According to r2SCAN shifted to the HSE06 gap + SOC, Cl4I2Rb2Th in I4/mmm has a refractive index at 589 nm (across c) of 1.80 and a refractive index at 589 nm (along c) of 1.87.
According to r2SCAN shifted to the HSE06 gap, AlLaO6U in P-31c has an onset of direct absorption at 1 per μm of 3.97 eV, a calculated onset above band gap of 0.23 eV, an onset of direct absorption at 10 per μm of 4.69 eV, a direct absorption at 589 nm of 0.00 per μm and an efficiency of an ideal solar cell 0.5 μm thick by direct absorption of 0.1 %.
At the r2SCAN level, BaCaPd2Zn2 in P-3m1 shows an interband ε2 (3 eV) of 7.4 and an interband ε2 (5 eV) of 3.3.
According to r2SCAN, Ca2NTl in Cmcm has a formation energy of -0.8 eV per atom.
According to r2SCAN+rVV10, C9H20ClO3PV in P-1 has a site moments (V) of 0.68 μB.
According to r2SCAN, B6O18RhSr6Y in R-3 has a hole mass (in the ab plane) of 18 m_e and a hole mass (along c) of 26 m_e.
At the r2SCAN level, La2Mg3Zn in R-3m shows a unscreened plasma energy of free electrons of 3.56 eV, a lowest plasmon of 10.90 eV, a plasmonic quality −ε1/ε2 at 633 nm of 0.60, a sunlight absorbed by an opaque piece of 32 %, a daylight through a 10 nm film of 26 % and a width of hyperbolic range of 0.00 eV.
According to r2SCAN+U, CuF6LiSc in P42nm has a volume of 11 Å³ per atom.
According to r2SCAN, Ba2Ge4InZn3 in P-4m2 has an interband ε2 (0.5 eV) of 15, an interband ε2 (0.75 eV) of 12, an interband ε2 (1 eV) of 12, an interband ε2 (1.25 eV) of 15, an interband ε2 (1.5 eV) of 17 and an interband ε2 (2 eV) of 22.
At the r2SCAN level, Ca3MgAl in Pm-3m shows an interband ε2 (0.5 eV) of 69, an interband ε2 (0.75 eV) of 46, an interband ε2 (1 eV) of 27, an interband ε2 (1.25 eV) of 17, an interband ε2 (1.5 eV) of 15 and an interband ε2 (2 eV) of 7.2.
According to r2SCAN, the 121Sb nuclear gamma resonance (NGR) spectrum of Ru2Sb3Te in Pm has a mean isomer shift against InSb of -0.15 mm/s.
At the r2SCAN+U level, BiO6SbV in C2/c shows a shear modulus of 65.5 GPa, a Young's modulus of 171 GPa, a Poisson ratio of 0.31, a density of 6.83 g/cm³, a hydrostatic bulk modulus of 141 GPa and a universal anisotropy index of 0.83.
According to r2SCAN, Gd2Ni2Sn in Cmmm has a sizes of spin moments (with spin-orbit coupling, Gd) of 7.06 μB.
At the r2SCAN+rVV10 level, CdCsGdS3 in Cmcm shows a formation energy of -1.7 eV per atom.
At the r2SCAN level, CaO6Sn2Sr in Pmn21 shows a bulk over shear modulus of 1.88, a longitudinal sound speed of 6.84 km/s, a transverse sound speed of 3.81 km/s, a mean sound speed of 4.24 km/s, a Debye temperature of 540 K and a minimum lattice thermal conductivity of 1.5 W/(m K).
According to r2SCAN, CoRuSi2Y2 in P-4m2 has a states at the Fermi level of 0.43 per eV per atom.